Formula; Space group; Case; Method; Net spin moment of the cell [μB]; Largest spin moment on one atom [μB]
Mg2SiO4; Fd-3m; Ga substituting for Si, 12.5% Ga; LAK; 1; 0.090
rock-salt ZnO; Fm-3m; Cu substituting for Zn, 1 in 16; LAK; 1; 0.666